Computed values

## YMgB8 (Cmmm)
r2SCAN results
density: 3.35 g/cm³
energy above competing phases: 62 meV/atom
cohesive energy: 5.89 eV/atom
states at Fermi level: 0.11 per eV per atom